orthorhombic Ga3PtY4 in Imm2 by PET-MAD-S 1.6 (machine-learned potential) => Voigt–Reuss–Hill shear modulus 32.67 GPa, VRH Young's modulus 84.87 GPa, ν (Hill average) 0.299, longitudinal sound velocity vl (polycrystalline) 4.120 km s⁻¹, S-wave velocity of the polycrystalline material 2.206 km s⁻¹, Debye temperature ΘD from the average sound velocity 256.1 K
tetragonal Ga3In2N7Sc2 in I4/mmm by r2SCAN => calculated bandgap energy 1.08 eV
TiNb3Pd12 in P-3m1, on the lattice of Zr3TiPd12 by r2SCAN => N(E) within ~0.4 eV of EF 0.894 states/eV per atom
orthorhombic Hf4TiV in Amm2 by HSE06 => calculated bandgap energy 0.00 eV
cubic CaFeRaSe6Sr in F-43m by HSE06 (remark: doubtful: it includes the strain energy of another functional's geometry) => formation energy -1.06 eV/atom
monoclinic N5Nb3TaV in Cm, +1% equibiaxial strain in (001) by PBEsol => volume per atom 10.4 A^3/atom
trigonal C6FeGe2N6 in P-3 by rev-vdW-DF2 (remark: doubtful: the cell's symmetry or starting geometry may have kept it from a lower structure) => calculated bandgap energy 3.57 eV
cubic B4Nb3Ta in Pm-3m, -0.8% uniaxial strain parallel to [110] by PBEsol => volume per atom 11.9 A^3/atom
trigonal AsIn6P5 in P31m by r²SCANh => calculated smallest direct gap 1.455 eV
LaCrH6 in R-3m by BLYP (remark: doubtful: it relaxed to a cell whose proportions differ from the given one's by over 8%) => largest local spin magnetic moment μ_spin 2.738 Bohr magnetons
tetragonal Ge7Sn in P-4m2 by SCAN => volume per atom 24.2 A^3/atom
monoclinic AsHfO6Sr2 in P21/c by PBEsol => volume per atom 12.8 A^3/atom
tetragonal CFe2SnW in P4/mmm, +2% equibiaxial strain in (001) by HISS => calculated bandgap energy 0.00 eV
wurtzite HgSe in P63mc by LDA => calculated bandgap energy 0.00 eV; vs experiment: HgSe (F-43m): band gap 0.0 eV (zero-gap material)
AgNi2IO6 in R3, +1% biaxial strain in the (0001) plane by HSE06 (remark: not the ground state) => cell length a 5.313 Å, unit cell dimension c 14.42 Å, density ρ 6.332 g cm⁻³, mean nearest-neighbour distance 1.961 Å, shortest Ni–X distance (X in the first shell) 2.025 Å, d_max from Ni to its first coordination shell 2.221 Å
triclinic C10H6S2 in P-1, at p = 1.5 GPa by GW (G0W0@r²SCAN) => calculated smallest direct gap 4.184 eV